First-principles data

| Compound | Symmetry | System | Theory | Remark | Result |
|---|---|---|---|---|---|
| reaction Al(N(CH3)2)2(Cp)* → Al(N(CH3)2)(Cp)* + N(CH3)2* on Al/Cu-terminated η2-CuAl(001) (axes b < c < a) | - | - | r2SCAN+rVV10//rev-vdW-DF2 | this method puts whole depositions too far uphill; an adsorbate's ring lies on the surface, and has nearly left its metal | reaction energy E_rxn, non-interacting separate adsorbates 0.41 eV |
| distorted form of the adsorbate-free c-TaN(100) surface | - | C atom (bonded to 2 H, O and C; one of 4 alike) of intact adsorbed Si(OEt)4, surface coverage 0.65 nm⁻² | r2SCAN on r2SCAN+rVV10 geometries | the thin slab distorts; the surface is metastable, as it has a lower form; the hole is probably overscreened in this small cell | Bader charge on C in the core-hole state, including the charge of the hole -0.59 e; extra electrons in the adsorbate's Bader volumes with the core hole relative to the ground state (overestimate of charge transfer) 0.47 |
| mono-H-terminated Ge(111), one H per top-layer Ge | - | etch step I2(g) → I (on its neighbour I) + I (on the site's own Ge), with the surface's Ge-I parted (the first reaction of I2 near the Ge-Ge back bond of (*Ge)GeI3; once the site has reacted with 2 HI), surface unit cell of 1.25 nm² | r2SCAN+rVV10 | - | zero-point energy contribution to the activation energy from the adsorbed state -0.02 eV; ZPE correction to E_TS (referenced to separated reactants) -0.02 eV; ZPVE correction to the adsorption energy before reaction 0 eV; zero-point vibrational energy correction to the reaction energy, separated reactants to product 0.00 eV |
| AuAl2 | Fm-3m | free-standing 0.59 nm diameter [100] nanowire, 9 atoms per repeat, as Al6Au3 | DFT (r2SCAN) | - | fraction of bulk bonds broken in the ideal cut (bond cutoff 3.12 Å) 43 %; fraction of atoms with CN < CN_bulk in the ideal bulk-truncated structure 100 % |
| zinc-blende GaP | F-43m | Mg on Ga's site next to Mg on Ga's site, charge -1, spin 1/2, about C2v symmetry, nucleus: Ga with 4 P at 2.35 to 2.37 Å, 5.97 Å from the atom with the most spin, mean of 2 alike | DD-PBE0 on HSE06 geometries | probably depends on the cell's size; rough, as it's sensitive to the k-mesh; the isotropic part lacks core polarization | gallium-69 contact hyperfine constant -11.3 MHz; axial hyperfine coupling constant b of ⁶⁹Ga (with A∥ = a + 2b) 4.14 MHz |
| gaseous NiF | - | name: nickel monofluoride | binary-encounter-Bethe (BEB) theory on Hartree-Fock orbitals with an ωB97M-V threshold | not checked against measurements | total ionization cross section at an incident electron energy of 10 eV 0.0257 Å²; total ionization cross section at an incident electron energy of 12 eV 0.127 Å²; total ionization cross section at an incident electron energy of 15 eV 0.518 Å²; total ionization cross section at an incident electron energy of 50 eV 3.96 Å² |
| antipolar orthorhombic (Pbca) Hf0.5Zr0.5O2 with Ge on 3.12% of the cation sites and Ce on 3.12% of the cation sites | - | stress-free, one quasi-random Hf15Zr15GeCeO64 cell | r2SCAN+rVV10 | not checked against measurements | energy difference from the polar Pca2_1 phase, E − E(Pca2_1) 0.6 meV per formula unit |
| the first intermediate in the aqueous cleavage of the Ge-Ge bond of Ge(OH)-Ge at a corner of a ten-atom cage cut from germanium and capped with H, as on a (111) face (a cluster model of germanium) by HF | - | 3 further explicit waters, etchant at 1 mol/L, associative path; at this point: adduct | B3LYP-D4/C-PCM | - | Ge–Ge distance to the leaving group 2.529 Å; new Ge–F bond length 2.121 Å; entering group–reaction centre–leaving group bond angle 164 ° |